compound; space group; functional; remark; elastic constant C11 [GPa]; elastic constant C12 [GPa]; elastic constant C13 [GPa]; elastic constant C33 [GPa]; elastic constant C44 [GPa]
NbTaAl2 intermetallic; I4/mmm; GGA-PBEsol; doubtful: the cell is unstable against strain in DFT; 178.1; 201.2; 114.7; 227.8; 113.2